Simulation summary

Within r2SCAN, scandium trialuminide (Al₃Sc) (Pm3̄m) (L1₂, (110) plane, [001] shear direction, other stresses zero) is found to have a distance between the Al-Sc neighbours that the load stretches most (at 0% shear strain) of 2.887 Å, a distance between the Al-Sc neighbours that the load stretches most (at 1.4% shear strain) of 2.902 Å, a distance between the Al-Sc neighbours that the load stretches most (at 3.5% shear strain) of 2.924 Å, a distance between the Al-Sc neighbours that the load stretches most (at 7% shear strain) of 2.965 Å, a distance between the Al-Sc neighbours that the load stretches most (at 10.5% shear strain) of 3.009 Å and a distance between the Al-Sc neighbours that the load stretches most (at 14% shear strain) of 3.056 Å.